[PW91] hafnon (HfSiO4), (110) face, film thickness 4.6 Å (remark: doubtful: it includes the strain energy of another functional's geometry): surface energy γ = 1.20 J m-2
[PET-MAD-S 1.6 (machine-learned potential)] Ga2Al3P3As2(100) surface (space group Imm2, orthorhombic), film thickness 5.9 Å: surface energy γ = 0.92 J m-2
[DFT (LDA)] BeGePAs(11-20) surface (space group R3m, rhombohedral), film thickness 5.7 Å (remark: doubtful: it includes the strain energy of another functional's geometry): surface energy γ = 1.03 J m-2
[DFT-PBE] Pt2Si3 (space group P63/mmc), (0001) surface, 12.0 Å film (remark: doubtful: it includes the strain energy of another functional's geometry): surface energy γ = 1.15 J m-2
[DFT-PBE] Ge2SiC3(010) surface (space group Cm, monoclinic), film thickness 8.0 Å: surface energy γ = 1.15 J m-2
[DFT (r2SCAN)] rutile SnO2(100) surface (space group P4_2/mnm, tetragonal), film thickness 4.8 Å: surface energy γ = 1.47 J m-2
[WC] Y2CoAgSb2(11-20) surface (space group R3m, rhombohedral), film thickness 9.1 Å (remark: doubtful: it includes the strain energy of another functional's geometry): surface energy γ = 1.29 J m-2
[MACE-MPA-0 (machine-learned potential)] RbAlO2(010) surface (space group Pna2_1, orthorhombic), film thickness 11.9 Å: surface energy γ = 1.06 J m-2
[optB88-vdW] α-Al(001) surface, film thickness 10.0 Å: surface energy γ = 0.90 J m-2; vs expt.: Al (Fm-3m): mean surface energy 1.1 J/m² (300 K, approximate)
[DFT-PBE] CoSi2 (space group P-3m1), (11-20) surface, 7.0 Å film: surface energy γ = 1.38 J m-2
[EAM (force field)] MoPb2(0001) surface (space group P6_222, hexagonal), film thickness 5.0 Å: surface energy γ = 0.11 J m-2
[r²SCAN+rVV10] L12 TiNi3(111) surface, film thickness 8.2 Å (remark: doubtful: it includes the strain energy of another functional's geometry): surface energy γ = 2.67 J m-2